1. magnesium-doped InP (F-43m) with a dopant concentration of 6.1×10²⁰ atoms/cm³ (3.12% of the indium replaced), periodic array of neutral dopants, at the undoped r2SCAN+rVV10 lattice, no spin-orbit coupling: LAK on r2SCAN geometries (remark: the same calculation in HSE06 missed its lab check) theoretical ΔE_g (undoped host, same hole density, jellium background) 0.009 eV, increase in the absorption threshold energy on adding the same number of holes to the undoped host in jellium 0.324 eV, conductivity effective mass of the undoped host with an equal hole concentration in jellium 0.554 m_e, unscreened plasma energy of the undoped host at the same hole concentration with a jellium background 1.24 eV